Computed values

At the r²SCAN level, an extra Ni atom in amorphous La2O3 (charge +1, mean over cells' lowest sites) (remark: a learned potential made the glass) shows a Bader charge of Ni of 0.56 e and a net spin moment of 1 μB.